| Crystal | Space group | System | Theory | Result |
|---|---|---|---|---|
| LuGaB2O6 | R-3 | - | PBEsol | elastic modulus C13 112.7 GPa; elastic modulus C33 214.9 GPa; elastic modulus C44 77.06 GPa; Poisson's ratio νH in the Hill approximation 0.299; longitudinal sound velocity vl (polycrystalline) 6.860 km/s; transverse acoustic velocity vT in polycrystalline form 3.675 km/s |
| F6MnSn | P-1 | - | PBEsol | effective mass of electrons 0.63 mₑ |
| Bi6O8Se | R-3 | - | HLE16 | effective mass of electrons 0.59 mₑ |
| PTeU | I4/mmm | - | PBEsol | ΔEf -0.72 eV per atom |
| 2H-YCuO2 | P63/mmc | -4.5% biaxial strain in the (0001) plane | G0W0+BSE | lowest direct exciton binding energy 0.752 eV; reflectance at 589 nm 18.71 %; refractive index at 589 nm 2.524 |
| CoGe2NiPt2 | P-4m2 | - | HSE06 | DOS within ~0.2 eV of EF 0.259 states/eV per atom |
| Ca3GdNP2 | Immm | - | PBEsol | magnetic moment per atom 1.00 μ_B/atom |
| SrAuGe2 | Cmcm | - | r2SCAN+rVV10 | DOS within ~0.2 eV of EF 0.367 states/eV per atom |